{"compound": "In3Ga2N5", "space_group": "C2/m", "method": "PBEsol", "volume [Å³ per atom]": 11.4}
{"compound": "monoclinic Cu2AlBS4", "space_group": "C2", "method": "HSE06", "volume [Å³ per atom]": 16.3}
{"compound": "orthorhombic Cd3CaO4", "space_group": "Cmmm", "system": "(001) in-plane biaxial strain of +1%", "method": "PET-MAD-S 1.6 (machine-learned potential)", "volume [Å³ per atom]": 13.3}
{"compound": "orthorhombic MoW3S8", "space_group": "Imm2", "system": "[100] axis strained uniaxially by -1.5%", "method": "r2SCAN+D3(BJ)", "volume [Å³ per atom]": 17.8}
{"compound": "Al2B3P4As", "space_group": "R3m", "system": "-2% biaxial strain in the (0001) plane", "method": "SevenNet-l3i5 (machine-learned potential)", "volume [Å³ per atom]": 14.6}
{"compound": "monoclinic Lu3Ru2Zn4", "space_group": "C2/m", "method": "PBEsol", "volume [Å³ per atom]": 17.6}
{"compound": "orthorhombic La4Sc4Ge4CN", "space_group": "Cmmm", "system": "[100] axis strained uniaxially by +2.4%", "method": "PBEsol", "volume [Å³ per atom]": 22.2}
{"compound": "Ag2CuSn2", "space_group": "I4/mmm", "method": "PBEsol", "volume [Å³ per atom]": 19.2}
{"compound": "orthorhombic Mg5BeNiO8", "space_group": "Immm", "method": "r2SCAN", "volume [Å³ per atom]": 9.1}
{"compound": "trigonal CoPt2Cu2", "space_group": "P-3m1", "method": "EAM (force field)", "volume [Å³ per atom]": 12.6}
{"compound": "monoclinic Ag2CdSnSe2Te2", "space_group": "C2", "method": "HSE06", "volume [Å³ per atom]": 31.0}
{"compound": "rhombohedral NaBe2Zn2P3", "space_group": "R3m", "system": "50% unlike-species pairs, R3m ordering", "method": "PET-OMat-S+D3(BJ) (machine-learned potential)", "volume [Å³ per atom]": 15.9}
{"compound": "monoclinic PbCd3S4", "space_group": "Pm", "system": "(001) in-plane biaxial strain of +1.5%", "method": "r2SCAN", "volume [Å³ per atom]": 27.4}
{"compound": "HfZrSi2C4", "space_group": "P3m1", "method": "PET-OMAD-S (machine-learned potential)", "volume [Å³ per atom]": 13.1}
{"compound": "trigonal Pb4Sn2Se5Te", "space_group": "P3m1", "method": "PBEsol", "volume [Å³ per atom]": 28.5}
{"compound": "chalcopyrite-type CuPN2", "system": "[001] axis strained uniaxially by -1.6%", "method": "r2SCAN", "volume [Å³ per atom]": 9.5}